Calculated properties

YBi2O4I in P4/mmm
functional: GW (G₀W₀@PBE)
calculated lowest direct band-gap energy E_dir: 2.618 eV

HAlO2 in Pmn21
functional: PBE+D3(BJ)
calculated lowest direct band-gap energy E_dir: 5.856 eV

rock-salt RbF in Fm-3m, at 3 GPa
functional: HSE06@PBE
calculated lowest direct band-gap energy E_dir: 8.419 eV
experiment: RbF (rock salt, Fm-3m) at ambient pressure: band gap 10.3 eV (mostly low-temperature values)

In2AlN3 in P-3m1
functional: DFT-PBEsol
calculated lowest direct band-gap energy E_dir: 1.207 eV

MgO in Fm-3m, +3% shear strain between [001] and [110]
functional: HSE06@PBE
calculated lowest direct band-gap energy E_dir: 6.350 eV
experiment: unstrained MgO (magnesia, Fm-3m): band gap 7.8 eV

ordered In0.5Al0.5N in R-3m
functional: PBE0@PBE
calculated lowest direct band-gap energy E_dir: 4.158 eV
experiment: In0.5Al0.5N (alloy, wurtzite, P63mc): optical gap 2.56 eV (film, sputtered on sapphire, degenerate n-type 10^20-10^21 cm-3, Burstein-Moss shifted)

HfSiC2 in P-4m2, +2% biaxial strain in the (001) plane, other dimensions held
functional: DFT (r2SCAN)
remark: doubtful: the gap is so narrow that the bands may be crossed or inverted
calculated lowest direct band-gap energy E_dir: 0.142 eV

defect chalcopyrite CdIn2Te4 in I-4
functional: PBE+D4
calculated lowest direct band-gap energy E_dir: 0.802 eV
experiment: smallest direct gap 1.25 eV (293 K, unpolarized, optical absorption)